{"compound": "ruthenium", "space_group": "P63/mmc, #194", "system": "brittle cleavage along a (0001) sheet of Au solutes occupying Ru lattice sites, 3.95 Au per nm² or 1 per 4 primitive cells of the plane, neutral cell, cut between atomic planes 2.13 Å apart", "method": "r2SCAN", "traction at a rigid opening displacement of 0.25 Å [GPa]": 28.3, "traction at a rigid opening displacement of 0.45 Å [GPa]": 33.7, "traction at a rigid opening displacement of 0.51 Å [GPa]": 34.0, "traction at a rigid opening displacement of 0.65 Å [GPa]": 33.1, "traction at a rigid opening displacement of 0.9 Å [GPa]": 28.6, "traction at a rigid opening displacement of 1.4 Å [GPa]": 17.4}
{"compound": "molybdenum disilicide", "space_group": "I4/mmm, #139", "system": "brittle cleavage along a (001) sheet of In solutes occupying Si lattice sites, C11b structure, 2.44 In per nm² or 1 per 4 primitive cells of the plane, neutral cell, cut between atomic planes 1.33 Å apart, with Si outermost on both sides", "method": "r2SCAN", "traction at a rigid opening displacement of 2.2 Å [GPa]": 5.01}
{"compound": "copper", "space_group": "Fm-3m, #225", "system": "brittle cleavage along a (111) sheet of Bi solutes occupying Cu lattice sites, 6.03 Bi per nm² or 1 per 3 primitive cells of the plane, neutral cell, cut between atomic planes 2.06 Å apart", "method": "r2SCAN", "remark": "the guests by themselves already part the crystal", "traction at a rigid opening displacement of 0.25 Å [GPa]": 4.94, "traction at a rigid opening displacement of 0.45 Å [GPa]": 6.19, "traction at a rigid opening displacement of 0.59 Å [GPa]": 6.38, "traction at a rigid opening displacement of 0.65 Å [GPa]": 6.33, "traction at a rigid opening displacement of 0.9 Å [GPa]": 5.75, "traction at a rigid opening displacement of 1.4 Å [GPa]": 3.67}
{"compound": "molybdenum", "space_group": "Im-3m, #229", "system": "brittle cleavage along a (100) sheet of Ca solutes occupying Mo lattice sites, 2.52 Ca per nm² or 1 per 4 primitive cells of the plane, neutral cell, cut between atomic planes 1.58 Å apart", "method": "r2SCAN", "remark": "r2SCAN probably overstates the clean faces' magnetism", "traction at a rigid opening displacement of 0.25 Å [GPa]": 25.6, "traction at a rigid opening displacement of 0.45 Å [GPa]": 33.2, "traction at a rigid opening displacement of 0.65 Å [GPa]": 34.8, "traction at a rigid opening displacement of 0.9 Å [GPa]": 32.0, "traction at a rigid opening displacement of 1.4 Å [GPa]": 21.8, "traction at a rigid opening displacement of 2.2 Å [GPa]": 10.7}
{"compound": "copper dialuminide", "space_group": "I4/mcm, #140", "system": "(100) cleavage, C16 structure, a cut that shares one atomic plane's atoms between the two sides, with Al outermost on both sides", "method": "r2SCAN", "remark": "this cut was chosen for its relaxed work, and a flat one may break fewer bonds", "traction at a rigid opening displacement of 1.05 Å [GPa]": 16.5, "traction at a rigid opening displacement of 1.4 Å [GPa]": 12.1, "traction at a rigid opening displacement of 1.9 Å [GPa]": 6.94, "traction at a rigid opening displacement of 2.6 Å [GPa]": 3.43, "traction at a rigid opening displacement of 3.6 Å [GPa]": 1.46}
{"compound": "tantalum nitride", "space_group": "P-6m2, #187", "system": "brittle cleavage along a (10-10) sheet of Al solutes occupying Ta lattice sites, WC-type structure, 2.95 Al per nm² or 1 per 4 primitive cells of the plane, neutral cell, cut between atomic planes 1.70 Å apart, with N outermost on one side and Ta on the other", "method": "r2SCAN", "remark": "r2SCAN probably overstates the clean faces' magnetism", "traction at a rigid opening displacement of 0.25 Å [GPa]": 41.3, "traction at a rigid opening displacement of 0.45 Å [GPa]": 49.3, "traction at a rigid opening displacement of 0.5 Å [GPa]": 49.6, "traction at a rigid opening displacement of 0.65 Å [GPa]": 47.3, "traction at a rigid opening displacement of 0.9 Å [GPa]": 35.1, "traction at a rigid opening displacement of 1.4 Å [GPa]": 11.2}
{"compound": "carbon", "space_group": "Fd-3m, #227", "system": "cleavage fracture along a (111) sheet of Li_i defects, 4.56 Li per nm² or 1 per 4 primitive cells of the plane, neutral cell, cut between atomic planes 1.54 Å apart", "method": "r2SCAN", "traction at a rigid opening displacement of 0.25 Å [GPa]": 48.2, "traction at a rigid opening displacement of 0.45 Å [GPa]": 57.8, "traction at a rigid opening displacement of 0.53 Å [GPa]": 58.3, "traction at a rigid opening displacement of 0.65 Å [GPa]": 56.5, "traction at a rigid opening displacement of 0.9 Å [GPa]": 42.9, "traction at a rigid opening displacement of 1.4 Å [GPa]": 15.0}
{"compound": "dititanium nitride", "space_group": "P42/mnm, #136", "system": "(101) cleavage, anti-rutile-type structure, cut between atomic planes 1.05 Å apart, with Ti outermost on both sides", "method": "r2SCAN", "remark": "r2SCAN probably overstates the clean faces' magnetism", "traction at a rigid opening displacement of 1.05 Å [GPa]": 28.1, "traction at a rigid opening displacement of 1.4 Å [GPa]": 17.6, "traction at a rigid opening displacement of 1.9 Å [GPa]": 7.33, "traction at a rigid opening displacement of 2.6 Å [GPa]": 4.20, "traction at a rigid opening displacement of 3.6 Å [GPa]": 1.69}
{"compound": "Cu3Sn", "space_group": "Pmmn, #59", "system": "(010) cleavage, D0a structure, axes b < c < a, cut between atomic planes 2.14 Å apart, with Cu and Sn outermost on both sides", "method": "r2SCAN", "traction at a rigid opening displacement of 1.05 Å [GPa]": 11.5, "traction at a rigid opening displacement of 1.4 Å [GPa]": 6.86, "traction at a rigid opening displacement of 1.9 Å [GPa]": 3.33, "traction at a rigid opening displacement of 2.6 Å [GPa]": 1.39, "traction at a rigid opening displacement of 3.6 Å [GPa]": 0.39}
{"compound": "zirconium carbide", "space_group": "Fm-3m, #225", "system": "(210) cleavage, cut between atomic planes 1.05 Å apart, with Zr and C outermost on both sides", "method": "r2SCAN", "traction at a rigid opening displacement of 1.4 Å [GPa]": 22.8, "traction at a rigid opening displacement of 1.9 Å [GPa]": 13.5, "traction at a rigid opening displacement of 2.6 Å [GPa]": 5.91, "traction at a rigid opening displacement of 3.6 Å [GPa]": 1.69}
{"compound": "LiF", "space_group": "Fm-3m", "system": "cleavage on the (100) plane, cut between atomic planes 1.99 Å apart, with Li and F outermost on both sides", "method": "r2SCAN", "remark": "may be a few % off, from the grid", "traction at a rigid opening displacement of 0.6 Å [GPa]": 7.46}
{"compound": "cobalt disilicide", "space_group": "Fm-3m, #225", "system": "brittle cleavage along a (111) sheet of Si solutes occupying Co lattice sites, fluorite-type structure, 2.05 Si per nm² or 1 per 4 primitive cells of the plane, neutral cell, cut between atomic planes 1.53 Å apart, with Si outermost on both sides", "method": "r2SCAN", "traction at a rigid opening displacement of 0.25 Å [GPa]": 26.1, "traction at a rigid opening displacement of 0.45 Å [GPa]": 29.8, "traction at a rigid opening displacement of 0.65 Å [GPa]": 27.2, "traction at a rigid opening displacement of 0.9 Å [GPa]": 20.2, "traction at a rigid opening displacement of 1.4 Å [GPa]": 6.95, "traction at a rigid opening displacement of 2.2 Å [GPa]": 2.34}